compound, space group, system, functional, remark, result
GaInZnO4, R3m, "Cr_Zn defect, ordered structure, charge state +2, 2 unpaired electrons, free-carrier scattering neglected, defect concentration 1 × 10²⁰ cm⁻³", PBEsol (partly with r²SCAN force constants) + T-matrix and Boltzmann transport, "the same calculation in r2SCAN missed its lab check on dopants that give free carriers; the defect's scattering is probably a little low; leaves out scattering by the defect's spin or reorientation; the real, disordered material conducts heat much less well", mean phonon-defect scattering rate (0.5 THz) 0.026 ns⁻¹; mean phonon-defect scattering rate (1 THz) 0.43 ns⁻¹; mean phonon-defect scattering rate (1.5 THz) 2.9 ns⁻¹; mean phonon-defect scattering rate (2 THz) 24 ns⁻¹; mean phonon-defect scattering rate (3 THz) 37 ns⁻¹; mean phonon-defect scattering rate (4 THz) 65 ns⁻¹
β-Ga2O3, C2/m, "interstitial O, charge -2, atom: O with 4 Ga at 2.03 to 2.10 Å and 3 O at 2.38 to 2.41 Å, part of the defect", PBEsol ΔSCF on r²SCAN geometries, such values missed their lab check, core-level O 1s binding-energy shift (relative to the mean over O's sites in the perfect crystal) -2.24 eV